DFT results

Formula & Space group & Method & Volume [Å³/atom] \\
\hline
Sn2SeS & P21/m & rev-vdW-DF2 & 26.0 \\